Relaxed structures from a DFT study of Co substituting for Al at the coincidence interface of Al-terminated θ-CuAl2(001) with Ti(0001)

They can include metastable forms and reference structures, such as a clean host or a free molecule. Learned potentials proposed many of the starting structures, and made any amorphous part.

A slab (Al59CoCu30Ti60, net moment 8.2 μB), relaxed in r2SCAN with the first 33 atoms held:
150
Lattice="6.0007 6.0007 0 -12.0015 6.0007 0 0 0 32.61" pbc="T T F"
Ti -7.492 8.605 13.248
Ti 0.922 6.165 13.272
Ti -0.301 1.353 13.446
Ti -3.84 4.972 13.382
Ti 3.599 5.186 13.503
Ti -0.138 8.637 13.491
Ti -2.746 9.723 13.536
Ti -0.957 4.064 13.693
Ti -9.323 6.45 13.74
Ti -4.796 7.582 13.754
Ti 1.766 3.114 14.02
Ti -6.548 5.341 14.112
Ti -2.065 6.854 14.126
Ti -3.009 1.9 14.181
Ti -5.499 10.45 14.173
Cu -2.578 4.207 15.581
Cu 0.561 7.338 15.555
Cu -8.02 9.751 15.587
Al -4.906 3.702 15.719
Cu -11.01 6.674 15.705
Al -6.831 7.6 15.739
Al 1.985 5.353 15.826
Al -0.518 2.738 15.978
Al -9.131 5.097 15.972
Al 4.624 6.164 15.962
Al -4.099 6.186 16.127
Cu -3.94 8.69 16.074
Al -1.425 8.85 16.081
Al -0.828 5.589 16.41
Cu -6.556 5.29 16.787
Al -9.556 8.259 16.788
Al -5.887 10.033 16.922
Al -3.26 1.994 16.977
Co -0.039 6.44 5.228
Ti -7.017 4.251 6.617
Ti -2.097 5.492 6.56
Ti 2.378 6.674 6.59
Ti 1.294 1.749 6.701
Ti -4.11 3.541 6.747
Ti 0.6 4.672 6.668
Ti 5.361 5.877 6.655
Ti -7.836 7.088 6.713
Ti -2.886 8.244 6.676
Ti -5.875 9.029 6.702
Ti -1.364 2.489 6.998
Ti -9.721 4.905 7.002
Ti 3.452 3.727 7.074
Ti -4.907 6.18 7.143
Ti -0.163 7.406 7.194
Ti 1.525 3.34 8.926
Ti -1.05 4.412 8.911
Ti 3.776 5.666 8.86
Ti -9.422 6.826 8.941
Ti -5.66 10.632 8.929
Ti -3.284 2.178 8.956
Ti -5.784 3.351 8.96
Ti -6.862 5.81 8.958
Ti -2.125 6.959 9.007
Ti -4.585 8.101 8.956
Ti -0.124 1.282 9.234
Ti 1.125 5.994 9.214
Ti -7.25 8.451 9.231
Ti -2.46 9.665 9.171
Ti -3.663 4.848 9.332
Ti 3.289 3.899 11.036
Ti -0.291 7.497 10.986
Ti -9.883 5.053 11.23
Ti -5.088 6.33 11.192
Ti -1.519 2.69 11.251
Ti 2.915 6.579 11.367
Ti -4.19 3.03 11.542
Ti -6.725 4.179 11.455
Ti 0.67 4.205 11.464
Ti -1.826 5.37 11.475
Ti 5.453 5.451 11.497
Ti -7.741 6.644 11.47
Ti -10.274 7.711 11.479
Ti -5.463 8.989 11.473
Ti -2.936 7.882 11.59
Cu 3.398 4.486 17.826
Cu -5.544 7.426 17.821
Cu 0.268 1.406 17.895
Cu -2.721 4.455 17.902
Cu 0.331 7.376 17.901
Cu -2.45 10.136 17.978
Al -9.608 6.31 18.864
Al -7.696 8.317 18.963
Al -1.652 2.413 19.14
Al -4.708 3.422 19.112
Al 1.295 3.472 19.071
Al -3.662 6.419 19.104
Al -4.553 9.357 19.111
Al -6.61 5.397 19.227
Al -0.644 5.375 19.167
Al 2.392 6.409 19.154
Al -1.68 8.238 19.237
Al -6.55 11.34 19.17
Cu 3.379 4.378 20.245
Cu 0.388 1.388 20.266
Cu -8.653 4.409 20.323
Cu -2.67 4.402 20.296
Cu -5.67 7.442 20.277
Cu 0.379 7.391 20.312
Al -3.594 2.359 21.49
Al -6.601 3.446 21.524
Al -0.602 3.464 21.497
Al 1.304 5.349 21.51
Al -10.676 5.367 21.488
Al -4.705 5.386 21.486
Al 4.315 6.45 21.482
Al -7.722 6.477 21.497
Al -1.692 6.456 21.521
Al -3.596 8.341 21.541
Al -9.614 8.379 21.462
Al -6.607 9.449 21.48
Cu 0.354 1.409 22.669
Cu -8.646 4.411 22.71
Cu -2.658 4.421 22.687
Cu 3.357 4.417 22.672
Cu -5.657 7.419 22.694
Cu 0.364 7.415 22.721
Al -1.703 2.343 23.834
Al -4.703 3.494 23.833
Al -6.584 5.38 23.828
Al 1.32 3.444 23.856
Al -0.594 5.362 23.855
Al -9.6 6.455 23.863
Al 2.396 6.453 23.872
Al -7.714 8.368 23.855
Al -1.693 8.363 23.907
Al -4.705 9.465 23.861
Al -6.607 11.366 23.852
Al -3.652 6.426 23.954
Cu 0.339 1.407 25.142
Cu -2.649 4.395 25.105
Cu -5.675 7.42 25.134
Cu -8.642 4.383 25.169
Cu 3.346 4.397 25.164
Cu 0.332 7.438 25.186
Al -6.365 3.73 26.03
Al -3.579 2.367 26.11
Al -0.606 3.495 26.1
Al 1.25 5.327 26.11
Al -7.695 6.451 26.139
Al -1.743 6.454 26.127
Al 4.234 6.504 26.085
Al -9.556 8.281 26.099
Al -3.581 8.294 26.117
Al -6.555 9.485 26.116
Al -4.712 11.333 26.119

A slab (Al59CoCu30Ti60, net moment 6.9 μB), relaxed in r2SCAN with the first 33 atoms held:
150
Lattice="6.0007 6.0007 0 -12.0015 6.0007 0 0 0 32.61" pbc="T T F"
Ti -7.492 8.605 13.248
Ti 0.922 6.165 13.272
Ti -0.301 1.353 13.446
Ti -3.84 4.972 13.382
Ti 3.599 5.186 13.503
Ti -0.138 8.637 13.491
Ti -2.746 9.723 13.536
Ti -0.957 4.064 13.693
Ti -9.323 6.45 13.74
Ti -4.796 7.582 13.754
Ti 1.766 3.114 14.02
Ti -6.548 5.341 14.112
Ti -2.065 6.854 14.126
Ti -3.009 1.9 14.181
Ti -5.499 10.45 14.173
Cu -2.578 4.207 15.581
Cu 0.561 7.338 15.555
Cu -8.02 9.751 15.587
Al -4.906 3.702 15.719
Cu -11.01 6.674 15.705
Al -6.831 7.6 15.739
Al 1.985 5.353 15.826
Al -0.518 2.738 15.978
Al -9.131 5.097 15.972
Al 4.624 6.164 15.962
Al -4.099 6.186 16.127
Cu -3.94 8.69 16.074
Al -1.425 8.85 16.081
Al -0.828 5.589 16.41
Cu -6.556 5.29 16.787
Al -9.556 8.259 16.788
Al -5.887 10.033 16.922
Al -3.26 1.994 16.977
Co 0.763 7.261 5.227
Ti 1.303 1.879 6.636
Ti -4.252 3.326 6.595
Ti -7.035 4.103 6.63
Ti 0.586 4.819 6.606
Ti 2.535 6.639 6.639
Ti -2.295 5.364 6.695
Ti 5.49 5.906 6.715
Ti -7.839 7.067 6.702
Ti -3.027 8.226 6.676
Ti -5.892 9.029 6.722
Ti -1.304 2.56 7.006
Ti -9.728 4.903 7.006
Ti 3.454 3.742 7.067
Ti -4.976 6.111 7.13
Ti -0.205 7.359 7.196
Ti -3.231 2.231 8.945
Ti 1.527 3.39 8.902
Ti -0.988 4.472 8.927
Ti 3.834 5.67 8.889
Ti -6.907 5.773 8.943
Ti -9.454 6.844 8.903
Ti -5.78 3.316 8.972
Ti -2.155 6.966 9.005
Ti -4.627 8.06 8.968
Ti -5.645 10.603 8.969
Ti -0.107 1.298 9.238
Ti 1.176 6.039 9.212
Ti -7.272 8.436 9.226
Ti -2.488 9.641 9.171
Ti -3.669 4.841 9.29
Ti 3.298 3.909 11.034
Ti -0.305 7.482 10.99
Ti -1.507 2.705 11.246
Ti -9.876 5.06 11.226
Ti -5.106 6.302 11.185
Ti 2.931 6.598 11.378
Ti -4.193 3.04 11.522
Ti -6.747 4.164 11.456
Ti 0.681 4.223 11.457
Ti -1.834 5.372 11.485
Ti -7.743 6.64 11.468
Ti -10.266 7.722 11.472
Ti -5.47 8.981 11.473
Ti -6.537 11.457 11.51
Ti -2.954 7.871 11.591
Cu 3.399 4.486 17.827
Cu -5.544 7.425 17.821
Cu 0.268 1.406 17.895
Cu -2.72 4.455 17.902
Cu 0.332 7.375 17.901
Cu -2.45 10.136 17.979
Al -9.608 6.31 18.863
Al -7.696 8.316 18.963
Al -1.651 2.413 19.14
Al -4.707 3.422 19.112
Al 1.296 3.471 19.071
Al -3.662 6.419 19.104
Al -4.552 9.357 19.111
Al -6.609 5.396 19.227
Al -0.643 5.375 19.167
Al 2.393 6.409 19.155
Al -1.679 8.238 19.237
Al -6.549 11.34 19.171
Cu 3.38 4.378 20.246
Cu 0.389 1.387 20.266
Cu -8.652 4.409 20.323
Cu -2.669 4.402 20.296
Cu -5.669 7.442 20.277
Cu 0.38 7.391 20.313
Al -3.594 2.359 21.491
Al -6.6 3.445 21.525
Al -0.601 3.464 21.497
Al 1.305 5.349 21.511
Al -10.675 5.367 21.488
Al -4.704 5.385 21.486
Al 4.315 6.45 21.482
Al -7.721 6.477 21.497
Al -1.691 6.455 21.522
Al -3.595 8.341 21.541
Al -9.613 8.379 21.462
Al -6.607 9.448 21.48
Cu 0.355 1.408 22.669
Cu -8.646 4.411 22.711
Cu -2.658 4.42 22.687
Cu 3.358 4.417 22.672
Cu -5.656 7.419 22.694
Cu 0.364 7.415 22.722
Al -1.702 2.342 23.833
Al -4.702 3.494 23.835
Al -6.583 5.38 23.829
Al 1.321 3.444 23.856
Al -0.594 5.361 23.855
Al -9.598 6.455 23.864
Al 2.396 6.453 23.873
Al -7.713 8.369 23.855
Al -1.692 8.363 23.906
Al -4.705 9.464 23.862
Al -6.606 11.365 23.851
Al -3.651 6.426 23.953
Cu 0.341 1.405 25.141
Cu -2.648 4.395 25.105
Cu -5.674 7.419 25.135
Cu -8.643 4.383 25.169
Cu 3.346 4.397 25.163
Cu 0.334 7.438 25.188
Al -6.368 3.727 26.032
Al -3.574 2.365 26.109
Al -0.607 3.492 26.101
Al 1.248 5.324 26.11
Al -7.694 6.451 26.139
Al -1.742 6.454 26.127
Al 4.238 6.502 26.085
Al -9.555 8.281 26.099
Al -3.579 8.294 26.117
Al -6.556 9.484 26.116
Al -4.714 11.331 26.118

A slab (Al59CoCu30Ti60, net moment 4.9 μB), relaxed in r2SCAN with the first 33 atoms held:
150
Lattice="6.0007 6.0007 0 -12.0015 6.0007 0 0 0 32.61" pbc="T T F"
Ti -7.492 8.605 13.248
Ti 0.922 6.165 13.272
Ti -0.301 1.353 13.446
Ti -3.84 4.972 13.382
Ti 3.599 5.186 13.503
Ti -0.138 8.637 13.491
Ti -2.746 9.723 13.536
Ti -0.957 4.064 13.693
Ti -9.323 6.45 13.74
Ti -4.796 7.582 13.754
Ti 1.766 3.114 14.02
Ti -6.548 5.341 14.112
Ti -2.065 6.854 14.126
Ti -3.009 1.9 14.181
Ti -5.499 10.45 14.173
Cu -2.578 4.207 15.581
Cu 0.561 7.338 15.555
Cu -8.02 9.751 15.587
Al -4.906 3.702 15.719
Cu -11.01 6.674 15.705
Al -6.831 7.6 15.739
Al 1.985 5.353 15.826
Al -0.518 2.738 15.978
Al -9.131 5.097 15.972
Al 4.624 6.164 15.962
Al -4.099 6.186 16.127
Cu -3.94 8.69 16.074
Al -1.425 8.85 16.081
Al -0.828 5.589 16.41
Cu -6.556 5.29 16.787
Al -9.556 8.259 16.788
Al -5.887 10.033 16.922
Al -3.26 1.994 16.977
Co -1.167 7.845 5.235
Ti -2.144 5.635 6.52
Ti -6.996 4.044 6.601
Ti 2.483 6.722 6.6
Ti -3.01 8.253 6.641
Ti 1.312 1.808 6.702
Ti 0.687 4.712 6.676
Ti 5.386 5.89 6.669
Ti -7.835 7.019 6.681
Ti -5.891 8.991 6.722
Ti -4.035 3.563 6.754
Ti -1.34 2.509 7.04
Ti -9.704 4.932 7.032
Ti 3.437 3.721 7.098
Ti -4.915 6.14 7.107
Ti -0.119 7.364 7.181
Ti 1.495 3.347 8.945
Ti -1.031 4.489 8.856
Ti 3.796 5.673 8.862
Ti -6.87 5.784 8.931
Ti -9.419 6.837 8.949
Ti -5.662 10.597 8.935
Ti -3.259 2.191 8.995
Ti -5.747 3.334 8.973
Ti -2.11 7.005 9.017
Ti -4.598 8.085 8.978
Ti 1.161 6 9.223
Ti -7.256 8.427 9.231
Ti -2.447 9.664 9.195
Ti -0.097 1.25 9.261
Ti -3.641 4.866 9.307
Ti 3.297 3.902 11.024
Ti -0.275 7.502 10.989
Ti -1.491 2.716 11.209
Ti -9.886 5.056 11.216
Ti -5.085 6.317 11.184
Ti 2.939 6.591 11.381
Ti -6.718 4.172 11.457
Ti 0.687 4.215 11.476
Ti -1.815 5.381 11.469
Ti -7.735 6.631 11.469
Ti -10.262 7.716 11.491
Ti -5.462 8.98 11.477
Ti -6.542 11.44 11.508
Ti -4.171 3.039 11.553
Ti -2.934 7.881 11.593
Cu 3.399 4.486 17.827
Cu -5.544 7.426 17.821
Cu 0.268 1.406 17.895
Cu -2.719 4.455 17.902
Cu 0.332 7.375 17.901
Cu -2.45 10.136 17.978
Al -9.608 6.31 18.864
Al -7.696 8.316 18.963
Al -1.652 2.412 19.141
Al -4.707 3.422 19.112
Al 1.296 3.471 19.072
Al -3.662 6.419 19.104
Al -4.552 9.357 19.111
Al -6.609 5.397 19.227
Al -0.643 5.375 19.167
Al 2.392 6.409 19.154
Al -1.679 8.238 19.237
Al -6.549 11.34 19.171
Cu 3.38 4.378 20.246
Cu 0.389 1.387 20.267
Cu -8.652 4.409 20.323
Cu -2.669 4.402 20.296
Cu -5.669 7.442 20.277
Cu 0.38 7.391 20.312
Al -3.593 2.359 21.49
Al -6.6 3.445 21.524
Al -0.601 3.464 21.498
Al 1.305 5.349 21.511
Al -10.675 5.367 21.488
Al -4.704 5.386 21.486
Al 4.316 6.449 21.482
Al -7.721 6.478 21.496
Al -1.691 6.456 21.521
Al -3.595 8.341 21.541
Al -9.613 8.379 21.463
Al -6.607 9.449 21.48
Cu 0.355 1.409 22.67
Cu -8.645 4.412 22.71
Cu -2.658 4.421 22.687
Cu 3.358 4.417 22.673
Cu -5.656 7.419 22.694
Cu 0.365 7.415 22.721
Al -1.703 2.343 23.835
Al -4.702 3.494 23.832
Al -6.583 5.38 23.826
Al 1.321 3.444 23.857
Al -0.593 5.362 23.855
Al -9.599 6.455 23.864
Al 2.396 6.453 23.872
Al -7.713 8.368 23.855
Al -1.691 8.364 23.907
Al -4.704 9.465 23.861
Al -6.606 11.365 23.853
Al -3.651 6.427 23.953
Cu 0.34 1.406 25.144
Cu -2.648 4.396 25.105
Cu -5.673 7.419 25.134
Cu -8.64 4.383 25.169
Cu 3.347 4.397 25.165
Cu 0.332 7.439 25.186
Al -6.36 3.733 26.029
Al -3.58 2.37 26.111
Al -0.606 3.496 26.101
Al 1.25 5.328 26.111
Al -7.692 6.449 26.139
Al -1.742 6.454 26.127
Al 4.233 6.507 26.085
Al -9.552 8.28 26.1
Al -3.58 8.294 26.117
Al -6.554 9.483 26.117
Al -4.711 11.331 26.119

A slab (Al59CoCu30Ti60, net moment 9.2 μB), relaxed in r2SCAN with the first 33 atoms held:
150
Lattice="6.0007 6.0007 0 -12.0015 6.0007 0 0 0 32.61" pbc="T T F"
Ti -7.492 8.605 13.248
Ti 0.922 6.165 13.272
Ti -0.301 1.353 13.446
Ti -3.84 4.972 13.382
Ti 3.599 5.186 13.503
Ti -0.138 8.637 13.491
Ti -2.746 9.723 13.536
Ti -0.957 4.064 13.693
Ti -9.323 6.45 13.74
Ti -4.796 7.582 13.754
Ti 1.766 3.114 14.02
Ti -6.548 5.341 14.112
Ti -2.065 6.854 14.126
Ti -3.009 1.9 14.181
Ti -5.499 10.45 14.173
Cu -2.578 4.207 15.581
Cu 0.561 7.338 15.555
Cu -8.02 9.751 15.587
Al -4.906 3.702 15.719
Cu -11.01 6.674 15.705
Al -6.831 7.6 15.739
Al 1.985 5.353 15.826
Al -0.518 2.738 15.978
Al -9.131 5.097 15.972
Al 4.624 6.164 15.962
Al -4.099 6.186 16.127
Cu -3.94 8.69 16.074
Al -1.425 8.85 16.081
Al -0.828 5.589 16.41
Cu -6.556 5.29 16.787
Al -9.556 8.259 16.788
Al -5.887 10.033 16.922
Al -3.26 1.994 16.977
Co 3.103 4.863 5.276
Ti -2.103 5.609 6.45
Ti 5.155 5.812 6.542
Ti -7.007 4.197 6.604
Ti 0.837 4.67 6.629
Ti 2.534 6.789 6.608
Ti -7.855 7.072 6.703
Ti -3.012 8.316 6.685
Ti -5.927 8.986 6.672
Ti 1.286 1.712 6.755
Ti -3.918 3.654 6.802
Ti -9.697 4.948 7.028
Ti -1.298 2.522 7.061
Ti -0.15 7.276 7.096
Ti 3.455 3.727 7.226
Ti -4.871 6.19 7.156
Ti -1.022 4.503 8.833
Ti -5.734 3.293 8.872
Ti -6.824 5.781 8.933
Ti -5.695 10.635 8.879
Ti -3.252 2.203 9.021
Ti 1.468 3.321 8.989
Ti 3.802 5.711 8.965
Ti -9.384 6.833 8.983
Ti -2.112 6.999 8.954
Ti -4.574 8.13 8.979
Ti 1.159 5.995 9.204
Ti -2.425 9.676 9.178
Ti -0.074 1.241 9.299
Ti -7.212 8.412 9.28
Ti -3.639 4.854 9.366
Ti 3.294 3.895 11.025
Ti -0.278 7.508 10.962
Ti -1.492 2.726 11.199
Ti -9.882 5.049 11.194
Ti -5.079 6.341 11.193
Ti -6.695 4.166 11.432
Ti 2.928 6.594 11.408
Ti 0.688 4.215 11.485
Ti -1.802 5.389 11.463
Ti -7.722 6.614 11.481
Ti -10.245 7.71 11.514
Ti -5.439 8.991 11.491
Ti -6.542 11.433 11.51
Ti -4.178 3.031 11.555
Ti -2.921 7.885 11.586
Cu 3.398 4.486 17.826
Cu -5.544 7.426 17.821
Cu 0.268 1.407 17.895
Cu -2.72 4.455 17.902
Cu 0.33 7.377 17.901
Cu -2.45 10.136 17.979
Al -9.608 6.31 18.863
Al -7.696 8.316 18.963
Al -1.652 2.413 19.141
Al -4.708 3.423 19.112
Al 1.294 3.472 19.071
Al -3.663 6.419 19.104
Al -4.553 9.358 19.112
Al -6.61 5.397 19.227
Al -0.644 5.375 19.168
Al 2.392 6.409 19.154
Al -1.68 8.238 19.238
Al -6.549 11.341 19.17
Cu 3.379 4.378 20.245
Cu 0.388 1.388 20.266
Cu -8.653 4.409 20.323
Cu -2.67 4.403 20.296
Cu -5.669 7.443 20.278
Cu 0.379 7.392 20.313
Al -3.594 2.36 21.491
Al -6.601 3.446 21.524
Al -0.601 3.464 21.498
Al 1.304 5.349 21.511
Al -10.676 5.368 21.488
Al -4.705 5.387 21.486
Al -7.721 6.478 21.497
Al -1.691 6.456 21.522
Al 4.315 6.45 21.481
Al -3.596 8.341 21.542
Al -9.614 8.38 21.462
Al -6.607 9.45 21.48
Cu 0.354 1.409 22.669
Cu -8.646 4.412 22.711
Cu -2.658 4.421 22.687
Cu 3.358 4.418 22.672
Cu -5.657 7.42 22.694
Cu 0.364 7.416 22.722
Al -1.703 2.343 23.835
Al -4.702 3.495 23.833
Al -6.583 5.381 23.827
Al 1.321 3.445 23.856
Al -0.594 5.362 23.855
Al -9.6 6.456 23.864
Al 2.396 6.454 23.872
Al -7.714 8.369 23.855
Al -1.693 8.363 23.907
Al -4.705 9.466 23.862
Al -6.607 11.366 23.852
Al -3.653 6.426 23.955
Cu 0.339 1.407 25.142
Cu -2.648 4.395 25.106
Cu -5.675 7.42 25.135
Cu -8.641 4.383 25.169
Cu 3.346 4.398 25.163
Cu 0.332 7.439 25.186
Al -6.364 3.731 26.03
Al -3.578 2.367 26.11
Al -0.605 3.496 26.1
Al 1.25 5.329 26.111
Al -7.695 6.452 26.138
Al -1.743 6.455 26.127
Al 4.234 6.505 26.085
Al -9.556 8.283 26.1
Al -3.58 8.295 26.117
Al -6.556 9.485 26.116
Al -4.712 11.332 26.119

A slab (Al59CoCu30Ti60, net moment 8.7 μB), relaxed in r2SCAN with the first 33 atoms held:
150
Lattice="6.0007 6.0007 0 -12.0015 6.0007 0 0 0 32.61" pbc="T T F"
Ti -7.492 8.605 13.248
Ti 0.922 6.165 13.272
Ti -0.301 1.353 13.446
Ti -3.84 4.972 13.382
Ti 3.599 5.186 13.503
Ti -0.138 8.637 13.491
Ti -2.746 9.723 13.536
Ti -0.957 4.064 13.693
Ti -9.323 6.45 13.74
Ti -4.796 7.582 13.754
Ti 1.766 3.114 14.02
Ti -6.548 5.341 14.112
Ti -2.065 6.854 14.126
Ti -3.009 1.9 14.181
Ti -5.499 10.45 14.173
Cu -2.578 4.207 15.581
Cu 0.561 7.338 15.555
Cu -8.02 9.751 15.587
Al -4.906 3.702 15.719
Cu -11.01 6.674 15.705
Al -6.831 7.6 15.739
Al 1.985 5.353 15.826
Al -0.518 2.738 15.978
Al -9.131 5.097 15.972
Al 4.624 6.164 15.962
Al -4.099 6.186 16.127
Cu -3.94 8.69 16.074
Al -1.425 8.85 16.081
Al -0.828 5.589 16.41
Cu -6.556 5.29 16.787
Al -9.556 8.259 16.788
Al -5.887 10.033 16.922
Al -3.26 1.994 16.977
Co -1.168 1.651 5.234
Ti 1.223 1.817 6.62
Ti 2.672 6.711 6.577
Ti -4.067 3.495 6.704
Ti -7.037 4.221 6.652
Ti 0.617 4.661 6.689
Ti -2.26 5.397 6.696
Ti 5.414 5.874 6.704
Ti -7.856 7.089 6.7
Ti -2.974 8.249 6.708
Ti -5.892 8.982 6.726
Ti 3.429 3.729 7.01
Ti -9.758 4.916 6.968
Ti -4.908 6.114 7.058
Ti -0.105 7.333 7.09
Ti -1.341 2.601 7.198
Ti -5.786 3.312 8.893
Ti 1.516 3.335 8.919
Ti 3.797 5.653 8.888
Ti -6.848 5.819 8.926
Ti -9.438 6.815 8.9
Ti -3.301 2.188 9.019
Ti -0.985 4.526 8.992
Ti -2.085 7.003 8.96
Ti -4.613 8.036 8.952
Ti -5.634 10.583 8.96
Ti -2.493 9.689 9.138
Ti 1.175 6.01 9.19
Ti -7.289 8.462 9.212
Ti -0.086 1.235 9.309
Ti -3.648 4.852 9.307
Ti 3.29 3.899 11.048
Ti -0.272 7.49 10.975
Ti -1.511 2.724 11.199
Ti -9.879 5.049 11.239
Ti -5.091 6.299 11.224
Ti -6.744 4.163 11.427
Ti 2.928 6.594 11.39
Ti -4.191 3.047 11.535
Ti 0.681 4.215 11.478
Ti -1.823 5.395 11.494
Ti -7.734 6.642 11.455
Ti -10.256 7.709 11.476
Ti -5.47 8.966 11.458
Ti -6.545 11.43 11.519
Ti -2.939 7.889 11.573
Cu 3.398 4.486 17.826
Cu -5.544 7.426 17.821
Cu 0.268 1.407 17.895
Cu -2.72 4.455 17.902
Cu 0.331 7.377 17.901
Cu -2.45 10.136 17.979
Al -9.608 6.31 18.863
Al -7.696 8.316 18.963
Al -1.652 2.413 19.14
Al -4.708 3.423 19.112
Al 1.294 3.473 19.07
Al -3.663 6.419 19.104
Al -4.553 9.357 19.111
Al -6.61 5.397 19.227
Al -0.644 5.376 19.167
Al 2.392 6.41 19.154
Al -1.68 8.239 19.238
Al -6.549 11.34 19.17
Cu 3.379 4.378 20.245
Cu 0.388 1.388 20.266
Cu -8.653 4.409 20.323
Cu -2.67 4.403 20.297
Cu -5.669 7.442 20.278
Cu 0.38 7.392 20.313
Al -3.595 2.36 21.491
Al -6.6 3.446 21.525
Al -0.602 3.465 21.497
Al 1.304 5.349 21.51
Al -10.676 5.368 21.488
Al -4.705 5.386 21.487
Al -7.721 6.477 21.497
Al -1.691 6.456 21.522
Al 4.314 6.451 21.481
Al -3.596 8.341 21.541
Al -9.613 8.379 21.461
Al -6.607 9.449 21.48
Cu 0.354 1.41 22.668
Cu -8.646 4.412 22.711
Cu -2.658 4.421 22.688
Cu 3.358 4.418 22.671
Cu -5.657 7.42 22.695
Cu 0.364 7.416 22.722
Al -1.703 2.343 23.834
Al -4.702 3.495 23.835
Al -6.583 5.381 23.829
Al 1.321 3.445 23.854
Al -0.594 5.362 23.856
Al -9.6 6.456 23.863
Al 2.396 6.454 23.871
Al -7.714 8.369 23.855
Al -1.694 8.362 23.906
Al -4.705 9.466 23.862
Al -6.607 11.366 23.85
Al -3.654 6.425 23.956
Cu 0.339 1.407 25.14
Cu -2.647 4.394 25.106
Cu -5.675 7.421 25.136
Cu -8.643 4.384 25.169
Cu 3.346 4.398 25.162
Cu 0.333 7.438 25.187
Al -6.368 3.727 26.031
Al -3.576 2.365 26.109
Al -0.603 3.495 26.1
Al 1.252 5.328 26.111
Al -7.698 6.454 26.138
Al -1.743 6.455 26.127
Al 4.237 6.502 26.085
Al -9.558 8.285 26.099
Al -3.58 8.295 26.117
Al -6.556 9.487 26.115
Al -4.713 11.334 26.119
